{"formula": "wurtzite AlSb", "sg": "P63mc", "xc": "HSE06@PBE", "computed band gap [eV]": 1.58, "expt.": "AlSb (phase not stated): band gap = 1.6 eV (indirect, conduction minimum at X)"}
{"formula": "wurtzite lithium chloride", "case": "under uniaxial strain of +1.6% in the [0001] direction, other dimensions fixed", "xc": "GW (G0W0 from LDA)", "computed band gap [eV]": 8.80, "expt.": "unstrained LiCl (Fm-3m): band gap = 9.5 eV (approximate, exciton absorption not clearly separated, optical absorption)"}